First-principles data

## cubic Cu3TaSe4 (110)/tetragonal ZnGeAs2 (110) interface
r²SCAN+rVV10 with HSE06 band edges results
valence band lineup (Cu3TaSe4 measured from ZnGeAs2): -0.43 eV
conduction band lineup (Cu3TaSe4 measured from ZnGeAs2): 0.95 eV

## largely disordered Ir3Tl/a-ZrO2 interface
DFT-r2SCAN results
remark: a learned potential made the glass
electrode work function (WF) after interface cleavage: 4.462 eV
unrelaxed work of separation: 0.936 J m-2